* Ca2Ba2As2O in I4/mmm, Ge dopant on an As site, on 1 of 10 sublattice sites: TASK total spin magnetic moment of the cell 1 μ_B, largest single-site spin moment (m_max) 0.301 μ_B
* YP5 (yttrium pentaphosphide) in P21/m, (001) surface, 5.2 Å thin film: DFT (r2SCAN) mean nearest-neighbor separation 2.244 Å, slab thickness between the outermost nuclei 5.888 Å, minimum atomic pair distance r_min 2.116 Å
* La2LuScO6 in P3m1, (11-20) surface, 5.6 Å film: r2SCAN+rVV10 valence band maximum below the vacuum level 4.11 eV
* GaZn2CaSi(100) slab in I-4m2, 8.0 Å thin film: DFT-LDA (remark: doubtful: it includes the strain energy of another functional's geometry) surface energy 1.04 J m⁻²